Compound  Symmetry  Method  Result
PdPt3S4  Pmmm  DFT-r2SCAN  net moment 0.0 μB per atom
orthorhombic ZnPtSc  Pnma  r2SCAN+rVV10  density 9.93 g/cm³; energy above competing phases 26 meV/atom; cohesive energy 4.98 eV/atom; states at Fermi level 0.43 per eV per atom